SrPtWO6 (space group P312) was studied in r²SCAN (remark: without LO-TO splitting), where its highest Γ-point phonon frequency equals 766 1/cm. Within LDA, HAlSe2 (space group Cm) is found to have a calculated lowest direct band-gap energy E_dir of 2.294 eV. Within PBEsol, orthorhombic TaRh2 (space group Cmcm, No. 63) (-2.4% biaxial strain in the (010) plane) is found to have an average volume per atom of 14.4 Å³/atom. tetragonal Ti2Ni (space group I4/mcm, No. 140) (on the lattice of Hf2Ni) was studied in r²SCAN, where its minimum optical phonon frequency ω_min at the Γ point (imaginary modes negative) equals 56.13 1/cm. tetragonal BeAg2PbS4 (space group I-4, No. 82) was studied in PET-OMAD-S (machine-learned potential), where its formation energy per atom equals -0.33 eV per atom. Within rMS-RPBEl, orthorhombic ZnCd2HgSe4 (space group Pmm2, No. 25) (remark: doubtful) is found to have a direction-averaged hole mass mh (harmonic mean) of 0.139 m₀. Within PBEsol, BaLaPt2Zn2 (space group P-3m1) is found to have an average volume per atom of 23.4 Å³/atom. Within LMBJ, tetragonal Rb4TlF5 (space group I4, No. 79) is found to have a calculated lowest direct band-gap energy E_dir of 6.435 eV. Ga4TeSeS2 (space group Cm) was studied in SCAN+rVV10, where its formation energy per atom equals -0.58 eV per atom. Within PBEsol, trigonal ordered Mg0.125Zn0.875O (space group P3m1, No. 156) (-3% biaxial strain in the (0001) plane) is found to have a minimum optical phonon frequency ω_min at the Γ point (imaginary modes negative) of 82.63 1/cm. Within PET-OMat-S (machine-learned potential), tetragonal MnIrGa (space group I4mm, No. 107) (on the lattice of MnCoGa) is found to have a minimum optical phonon frequency ω_min at the Γ point (imaginary modes negative) of 179.2 1/cm. Within DD-r2SCANH, orthorhombic CuCrO2 (space group Cmcm, No. 63) (at 3 GPa) is found to have a magnetic moment per atom of 0.00 μB/atom.